DFT results

clean Cu2O(111) surface, surface Cu atom (bonded to O; 2.8 Å below the adsorbate-free surface's top heavy atom) beside reacted Si2Cl6 (split into Cl4Si2 (on Cu and O) and 2 × Cl (on Cu)), 0.81 nm⁻² coverage
functional: PBEsol ΔSCF on r²SCAN+rVV10 geometries
remark: its lab check passed, but had no case like this; another termination may be more stable; the surface is metastable, as it has a lower form; other products may be lower; less sure, as electrons probably drifted into a level that the hole pulls down; less sure for a transition metal in a compound
ΔBE(Cu 2p3/2) vs. the substrate peak: -0.13 eV